DFT results

Formula; Space group; Functional; Result
platinum sulfide PtS; P42/m; r²SCAN; "density-of-states mass of conduction electrons 0.72 m0; effective DOS Nc (T = 300 K) 1.5e+19 cm^-3; E_CB2 − E_CB1 1.57 eV; effective hole mass 1.0 m0; hole density-of-states effective mass 3.4 m0; effective density of states in the valence band at 300 K 1.6e+20 cm^-3"
C10H10Cl2CoN2O2; C2/c; r²SCAN+rVV10; "density-of-states mass of conduction electrons 5.9 m0; effective DOS Nc (T = 300 K) 3.6e+20 cm^-3; CB1–CB2 separation within the CBM spin channel 0.00 eV; separation between the spin-up and spin-down conduction band minima 0.57 eV; effective hole mass 13 m0; hole density-of-states effective mass 8.6 m0"
C8H4N4O2Pb; C2221; r²SCAN+rVV10; "density-of-states mass of conduction electrons 11 m0; effective DOS Nc (T = 300 K) 9.6e+20 cm^-3; E_CB2 − E_CB1 0.00 eV; effective hole mass 2.7 m0; hole density-of-states effective mass 8.9 m0; effective density of states in the valence band at 300 K 6.6e+20 cm^-3"
indium sulfide In2S3; P61; r²SCAN+rVV10; "density-of-states mass of conduction electrons 0.23 m0; effective DOS Nc (T = 300 K) 2.8e+18 cm^-3; E_CB2 − E_CB1 0.56 eV; effective hole mass 3.3 m0; hole density-of-states effective mass 3.6 m0; effective density of states in the valence band at 300 K 1.7e+20 cm^-3"
Sr2ScNbO6; C2/m; r²SCAN; "density-of-states mass of conduction electrons 1.5 m0; effective DOS Nc (T = 300 K) 4.5e+19 cm^-3; E_CB2 − E_CB1 0.04 eV; effective hole mass 2.3 m0; hole density-of-states effective mass 5.3 m0; effective density of states in the valence band at 300 K 3e+20 cm^-3"
In5BrCl4; I4/m; r²SCAN+rVV10; "density-of-states mass of conduction electrons 1.4 m0; effective DOS Nc (T = 300 K) 4.1e+19 cm^-3; E_CB2 − E_CB1 0.66 eV; effective hole mass 0.53 m0; hole density-of-states effective mass 2.1 m0; effective density of states in the valence band at 300 K 7.5e+19 cm^-3"
Fr2NaYF6; Fm-3m; r²SCAN; "density-of-states mass of conduction electrons 0.40 m0; effective DOS Nc (T = 300 K) 6.3e+18 cm^-3; E_CB2 − E_CB1 1.29 eV; effective hole mass 5.2 m0; hole density-of-states effective mass 25 m0; effective density of states in the valence band at 300 K 3e+21 cm^-3"
Ra3Si6O9N4; P3; r²SCAN; "density-of-states mass of conduction electrons 0.38 m0; effective DOS Nc (T = 300 K) 5.9e+18 cm^-3; E_CB2 − E_CB1 1.51 eV; effective hole mass 6.3 m0; hole density-of-states effective mass 11 m0; effective density of states in the valence band at 300 K 9.2e+20 cm^-3"
thallium yttrium neptunium oxide Tl2YNpO6; Fm-3m; r²SCAN; "density-of-states mass of conduction electrons 25 m0; effective DOS Nc (T = 300 K) 3.2e+21 cm^-3; E_CB2 − E_CB1 0.79 eV; effective hole mass 0.60 m0; hole density-of-states effective mass 1.6 m0; effective density of states in the valence band at 300 K 5.1e+19 cm^-3"
cesium plutonium tantalum oxide CsPuTaO6; Imma; r²SCAN; "density-of-states mass of conduction electrons 3.4 m0; effective DOS Nc (T = 300 K) 1.6e+20 cm^-3; CB1–CB2 separation within the CBM spin channel 0.07 eV; effective hole mass 7.7 m0; hole density-of-states effective mass 8.6 m0; effective density of states in the valence band at 300 K 6.3e+20 cm^-3"
cesium magnesium iodide CsMgI3; P63/mmc; r²SCAN+rVV10; "density-of-states mass of conduction electrons 0.83 m0; effective DOS Nc (T = 300 K) 1.9e+19 cm^-3; E_CB2 − E_CB1 0.46 eV; effective hole mass 1.0 m0; hole density-of-states effective mass 0.99 m0; effective density of states in the valence band at 300 K 2.5e+19 cm^-3"
C17H16N2; P-1; r²SCAN+rVV10; "density-of-states mass of conduction electrons 5.2 m0; effective DOS Nc (T = 300 K) 3e+20 cm^-3; E_CB2 − E_CB1 0.08 eV; effective hole mass 7.9 m0; hole density-of-states effective mass 5.4 m0; effective density of states in the valence band at 300 K 3.1e+20 cm^-3"
C2H12F6N2Si; Pnnm; r²SCAN+rVV10; "density-of-states mass of conduction electrons 1.2 m0; effective DOS Nc (T = 300 K) 3.3e+19 cm^-3; E_CB2 − E_CB1 0.51 eV; effective hole mass 27 m0; hole density-of-states effective mass 24 m0; effective density of states in the valence band at 300 K 3e+21 cm^-3"
TlScVCl6; P-31c; r²SCAN+U+rVV10; "density-of-states mass of conduction electrons 8.5 m0; effective DOS Nc (T = 300 K) 6.2e+20 cm^-3; CB1–CB2 separation within the CBM spin channel 0.01 eV; hole density-of-states effective mass 25 m0; effective density of states in the valence band at 300 K 3.2e+21 cm^-3; VB1–VB2 splitting in the spin channel of the VBM 0.00 eV"
copper aluminum tungsten oxide CuAlW2O8; P2/c; r²SCAN; "density-of-states mass of conduction electrons 2.5 m0; effective DOS Nc (T = 300 K) 9.8e+19 cm^-3; E_CB2 − E_CB1 0.10 eV; effective hole mass 1.7 m0; hole density-of-states effective mass 2.9 m0; effective density of states in the valence band at 300 K 1.2e+20 cm^-3"
MgCd2As2; P-3m1; r²SCAN; "density-of-states mass of conduction electrons 0.41 m0; effective DOS Nc (T = 300 K) 6.5e+18 cm^-3; E_CB2 − E_CB1 1.05 eV; effective hole mass 0.55 m0; hole density-of-states effective mass 1.6 m0; effective density of states in the valence band at 300 K 4.9e+19 cm^-3"
gallium tin selenide Ga4SnSe7; Pc; r²SCAN+rVV10; "density-of-states mass of conduction electrons 0.41 m0; effective DOS Nc (T = 300 K) 6.6e+18 cm^-3; E_CB2 − E_CB1 0.06 eV; effective hole mass 1.9 m0; hole density-of-states effective mass 2.6 m0; effective density of states in the valence band at 300 K 1.1e+20 cm^-3"
tetragonal NaTaO3; P4/mbm; r²SCAN; "density-of-states mass of conduction electrons 1.5 m0; effective DOS Nc (T = 300 K) 4.5e+19 cm^-3; E_CB2 − E_CB1 0.00 eV; effective hole mass 1.9 m0; hole density-of-states effective mass 4.9 m0; effective density of states in the valence band at 300 K 2.7e+20 cm^-3"
NaYS2; R-3m; r²SCAN; "density-of-states mass of conduction electrons 1.4 m0; effective DOS Nc (T = 300 K) 4.4e+19 cm^-3; E_CB2 − E_CB1 2.60 eV; effective hole mass 1.1 m0; hole density-of-states effective mass 2.3 m0; effective density of states in the valence band at 300 K 8.5e+19 cm^-3"
SnSb6Te10; R-3m; r²SCAN+rVV10; "density-of-states mass of conduction electrons 0.66 m0; effective DOS Nc (T = 300 K) 1.3e+19 cm^-3; E_CB2 − E_CB1 0.02 eV; effective hole mass 0.12 m0; hole density-of-states effective mass 0.11 m0; effective density of states in the valence band at 300 K 8.6e+17 cm^-3"
cesium potassium americium chloride Cs2KAmCl6; Fm-3m; r²SCAN+rVV10; "density-of-states mass of conduction electrons 5.3 m0; effective DOS Nc (T = 300 K) 3.1e+20 cm^-3; CB1–CB2 separation within the CBM spin channel 3.28 eV; separation between the spin-up and spin-down conduction band minima 2.56 eV; effective hole mass 33 m0; hole density-of-states effective mass 12 m0"
Mg4Sb2O; I4/mmm; r²SCAN; "density-of-states mass of conduction electrons 0.48 m0; effective DOS Nc (T = 300 K) 8.4e+18 cm^-3; E_CB2 − E_CB1 1.69 eV; effective hole mass 0.37 m0; hole density-of-states effective mass 1.2 m0; effective density of states in the valence band at 300 K 3.2e+19 cm^-3"
NbON; P1; r²SCAN; "density-of-states mass of conduction electrons 1.9 m0; effective DOS Nc (T = 300 K) 6.7e+19 cm^-3; E_CB2 − E_CB1 0.10 eV; effective hole mass 1.8 m0; hole density-of-states effective mass 3.4 m0; effective density of states in the valence band at 300 K 1.6e+20 cm^-3"
magnesium vanadium oxide MgVO2; Fd-3m; r²SCAN+U; "density-of-states mass of conduction electrons 0.39 m0; effective DOS Nc (T = 300 K) 6.1e+18 cm^-3; CB1–CB2 separation within the CBM spin channel 0.66 eV; effective hole mass 7.3 m0; hole density-of-states effective mass 9.6 m0; effective density of states in the valence band at 300 K 7.4e+20 cm^-3"